DFT results

| Crystal | Symmetry | System | Functional | Remark | Result |
|---|---|---|---|---|---|
| missing O atom with N added, near the boundary of amorphous Al2O3 on amorphous InGaZnO4 | - | 1.4 Å into the amorphous Al2O3 from interface 2 | hybrid DFT (HSE06) | one site in one model; includes a wider rearrangement of the stack; this method missed its lab check | defect level (+3/0) above E_V of a-InGaZnO4 1.32 eV |
| aqueous conversion of [Mn(NH3)(H2O)6]²⁺ (pentagonal bipyramidal, sextet) to [Mn(NH3)(H2O)4]²⁺ (trigonal bipyramidal, sextet) | - | balanced by liquid water | ωB97M-V/SMD//B3LYP-D4 with no outer waters | not checked against measurements | ΔG° at 25 °C -8.1 kJ mol⁻¹ |
| CF3* → CF2* + F* on Rh(211) | - | - | r2SCAN+rVV10//rev-vdW-DF2 | not checked against measurements; the slab's lower magnetic state isn't used | reaction energy with each species adsorbed separately -0.87 eV |
| amorphous SiO2 surface with an OH density of 4.1 nm⁻² | - | reaction Mo(CO)6 → Mo(CO)5* + CO at a full inhibitor layer of butyltrihydroxysilane (bound by Si(nBu)(OH)3 + H* → SiC4H11O2* + H2O; 2.8 per nm²), 1.45 nm² cell, gas at 10 Pa | transition-state theory on optB88-vdW//r2SCAN+rVV10 | not checked against measurements; from a constrained structure, not a true saddle; one patch of a glass that a learned potential made; the slab has a lower form; with estimated vibrations | base-10 logarithm of the per-site net rate in s⁻¹ at 150 °C, assuming no competing reactions -15.0; base-10 logarithm of the per-site net rate in s⁻¹ at 250 °C, assuming no competing reactions -11.8; base-10 logarithm of the per-site net rate in s⁻¹ at 350 °C, assuming no competing reactions -9.7 |
| gas-phase reaction [RhCl(PF3)2]2 → 2 RhCl(PF3)2 | - | - | a collision-limit estimate on CCSD(T)//PBE0-D3(BJ) | not checked against measurements | log₁₀ of the upper-bound high-pressure-limit rate coefficient in s⁻¹ at 200 °C -5.1; log₁₀ of the upper-bound high-pressure-limit rate coefficient in s⁻¹ at 300 °C -0.5; log₁₀ of the upper-bound high-pressure-limit rate coefficient in s⁻¹ at 400 °C 2.8 |
| the reaction cyclo[CH(SiI3)CHCHCHCH]* → cyclo[CH(SiI2)CHCHCHCH]* + I* on Si-terminated tetragonal MoSi2(112) | - | - | harmonic transition-state theory on optB88-vdW//rev-vdW-DF2 | the same calculation in rev-vdW-DF2 missed its lab check on barriers; the surface itself rearranges; the barrier may be too low, as DFT didn't follow the whole path | base-10 logarithm of the per-site reverse rate constant in s⁻¹ at 300 °C and unit coverages -0.9 |
| [TaOF5]²⁻(aq) | - | octahedral, singlet | B3LYP-D4/C-PCM with 12 explicit outer waters | - | ⟨d(Ta–F)⟩ 1.996 Å; average Ta=O bond length 1.794 Å; number of solute–outer water hydrogen bonds with the solute as donor 0.00; number of solute–outer water hydrogen bonds with the solute as acceptor 7 |
| isolated GaN(100) slab of 4 cation planes built from the B1 (Fm-3m) phase | - | bare | r2SCAN+rVV10 | not checked against measurements; the k-mesh can miss a band edge | E_vac − E_CBM(bulk) averaged over both faces 3.67 eV |
| vacancy of B beside an adatom of H in free-standing monolayer h-BN | - | - | dielectric-dependent range-separated hybrid r2SCAN | such values missed their lab check | acceptor ionization energy (0/−) 3.81 eV; vacuum-aligned ε(0/-1) -4.03 eV |
| Rh_1 on Ir(111) | - | - | transition-state theory on r2SCAN+rVV10 | this method missed its lab check on barriers | hop frequency per pathway in the easiest direction at 25 °C 4.5e+08 s⁻¹; hop frequency per pathway in the easiest direction at 100 °C 2.6e+09 s⁻¹; hop frequency per pathway in the easiest direction at 250 °C 1.8e+10 s⁻¹; hop frequency per pathway in the easiest direction at 400 °C 5.5e+10 s⁻¹ |
| Al(N(CH3)2)3* → Al(N(CH3)2)2* + N(CH3)2* on the Al/Rh-terminated RhAl(110) surface | - | - | harmonic transition-state theory on r2SCAN+rVV10//rev-vdW-DF2 | the same calculation in rev-vdW-DF2 missed its lab check on barriers | log10 of the forward rate constant in s⁻¹ at 200 °C 6.8; log10 of the forward rate constant in s⁻¹ at 300 °C 7.9; log10 of the forward rate constant in s⁻¹ at 400 °C 8.7; base-10 logarithm of the per-site reverse rate constant in s⁻¹ at 300 °C and unit coverages 7.7; log10 of the probability of reaction per surface impingement from the gas at 300 °C 0.0 |
| monoclinic HfO2 (P21/c), 6.25% Ce on cation sites, with adjacent dopant planes stacked along the polar phase's c axis | - | stress-free, Hf30Ce2O64 cell | r2SCAN+rVV10 | - | mean BEC of Ce 5.45 e; mean BEC of Hf 5.17 e; mean BEC of O -2.60 e |
| bare (110) face of RuAl | - | Cl atom (bonded to Al and 2 Ru of the surface; one of 2 alike) of reacted Cl2 (split into 2 × Cl (on Al and Ru)), coverage 1.00 per nm² | RPBE ΔSCF on r2SCAN+rVV10 geometries | its lab check passed, but had no case like this; other products may be lower | E_B(Cl 2p3/2) (E_F = 0, calibrated to one experimental line) 198.98 eV |
| gaseous BCl2(NEt2) | - | name: dichloro(diethylamino)borane | ωB97X-D3(BJ) | - | distance from the boron centre to a ligand chlorine atom 1.772 Å; B–N interatomic distance 1.386 Å; angle subtended at B by two Cl atoms 117 deg; Cl–B–N angle 122 deg |
| a-GaZnO (Ga:Zn = 2:1) | - | Ga atom (bonded to 4 O; 2.46 Å from the defect) at an O vacancy holding two H (charge +2; as one H on metal and a hydroxyl; the missing O was bonded to 3 Ga; nearest metals Ga at 1.6 Å, Ga at 2.0 Å, Ga at 2.7 Å, Ga at 3.4 Å and Ga at 3.4 Å) | LAK on r2SCAN geometries | such values missed their lab check; a learned potential made the glass; includes a lasting rearrangement of the glass | ⁷¹Ga quadrupole coupling constant (C_Q) 20.7 MHz |
| H-precovered Si(001)-(2×1), reaction site excepted, with one Ge atom in the subsurface directly under the site | - | reaction SiHCl3(g) → SiHCl2* + Cl* (dissociative adsorption) at the two atoms of one dimer (bare Si and bare Si), 2.36 nm² cell | ωB97M-V//r2SCAN+rVV10 | r2SCAN+rVV10 missed its lab check on barriers | activation energy from the adsorbed state 0.19 eV; apparent activation energy (TS relative to the separated reactants) -0.26 eV; reverse barrier 2.30 eV; overall kinetic barrier (largest cumulative energy climb between any state and a later one) 0.19 eV |
| O at an interstitial site in amorphous In-Ga oxide (In:Ga = 2:1 at. ratio) | - | at a site where it rests at charge 0 as a peroxide ion, with O bonded to In at 2.18 Å, In at 2.23 Å, In at 2.26 Å, and O bonded to In at 2.17 Å, In at 2.43 Å, In at 2.56 Å | DFT (r2SCAN) | a learned potential made the glass; not checked against measurements, and a related check on crystals missed; one site in one model | transition level ε(0/2−) measured from the VBM 0.92 eV |
| cleavage of fluorine from surface-bound SiF2, with SiF and F both staying adsorbed, on NiSi2(111) terminated by silicon | - | - | harmonic transition-state theory on r2SCAN+rVV10//rev-vdW-DF2 | the same calculation in rev-vdW-DF2 missed its lab check on barriers | log10 of the forward rate constant in s⁻¹ at 200 °C 6.3; log10 of the forward rate constant in s⁻¹ at 300 °C 7.4; log10 of the forward rate constant in s⁻¹ at 400 °C 8.1; base-10 logarithm of the per-site reverse rate constant in s⁻¹ at 300 °C and unit coverages 6.7; log10 of the probability of reaction per surface impingement from the gas at 300 °C 0.0 |
| bare GaAs (001) slab with a c(4×4)β surface reconstruction | - | reaction As4(g) → As4* (adsorption of a growth species), 1.28 nm² cell | HSE06-D3(BJ)//r2SCAN+rVV10 | not checked against measurements | adsorption energy E_ad (more negative means stronger binding) -0.98 eV |
| CsCl-type CaPd | Pm-3m | r2SCAN structure | DFT-PBEsol | - | G/A (ballistic) across (001) 0.406 ×10¹⁵ S/m²; G/A (ballistic) across (110) 0.456 ×10¹⁵ S/m²; G/A (ballistic) across (111) 0.465 ×10¹⁵ S/m² |
| atomic O adsorbed on Si-terminated C49-TiSi2(021) (axes a < c < b) | - | - | r2SCAN+rVV10//rev-vdW-DF2 | the same calculation in rev-vdW-DF2 missed its lab check | formation energy ΔE_f with respect to gaseous H2O and H2 -1.28 eV |
| gaseous MoO2Et | - | name: ethyldioxomolybdenum | ωB97X-D3(BJ) | - | Hirshfeld charge on Mo 0.78 e; Hirshfeld net atomic charge on each oxygen -0.39 e; Hirshfeld (stockholder) charge of the coordinated ethyl group 0.01 e; Hirshfeld spin population on the Mo atom 0.86; Hirshfeld spin density on each oxygen atom 0.03; Hirshfeld ρ_spin(C₂H₅) 0.08 |
| (OH + H)/Si(100)-(2×1) (one pair per dimer, all OH on one side of the row) | - | surface Si atom (bonded to O and 2 Si, and to C of the adsorbate; 1.4 Å below the adsorbate-free surface's top heavy atom) beside reacted 3-hexyne (inserted into a surface Si-Si bond), coverage 0.85 per nm² | r2SCAN on r2SCAN+rVV10 geometries | other products may be lower | Bader effective charge of silicon in the ground state 1.51 e; net Bader charge of the core-ionized silicon atom, core-hole charge included 0.44 e |
| Al(hfac)(CH3)2 adsorbed on Ru(0001) | - | hfac: hexafluoroacetylacetonate | detailed balance with unit sticking on rev-vdW-DF2 | this method missed its lab check on binding energies; some starts fell apart, so it may be short-lived | log₁₀ of the desorption rate coefficient in s⁻¹ at 200 °C -8.3; log₁₀ of the desorption rate coefficient in s⁻¹ at 300 °C -3.2; log₁₀ of the desorption rate coefficient in s⁻¹ at 400 °C 0.4 |